DFT results

HSE06-D3(BJ)//r2SCAN+rVV10 run on NH2/H-terminated Si(100)-(2×1) (one of each per dimer, all NH2 on the same side of the dimer row), reaction Si-H* + Ru(tmm)(CO)3 → Si-Ru(CO)3(tmm·H)* (Ru(tmm)(CO)3 = tricarbonyl(trimethylenemethane)ruthenium) at a full inhibitor layer of butanethiol (bound by BuSH + NH2* → C4H9S* + NH3; 3.4 per nm²), slab cell with a surface area of 1.18 nm² (remark: not checked against measurements; an unconfirmed saddle) finished: ΔE‡ relative to the separated reactants = 1.47 eV, activation energy from the adsorbed state = 1.95 eV, transition-state destabilization by the inhibitor (positive if raised), inhibited minus uninhibited surface at their respective best sites = 0.29 eV
r2SCAN+rVV10 run on bare (110) face of tungsten, reaction Mo(NtBu)2(NMe2)2 → Mo(NtBu)2(NMe2)* + NMe2* (Mo(NtBu)2(NMe2)2 = bis(tert-butylimido)bis(dimethylamido)molybdenum) at a full inhibitor layer of aniline (bound by aniline → C6H6N* + ½ H2; 2.7 per nm²), slab cell with a surface area of 1.48 nm² (remark: not checked against measurements) finished: ΔE‡ relative to the separated reactants = 1.52 eV, activation energy from the adsorbed state = 2.60 eV, transition-state destabilization by the inhibitor (positive if raised), inhibited minus uninhibited surface at their respective best sites = 6.96 eV, reaction energy to the adsorbed products, relative to the separated reactants = -0.30 eV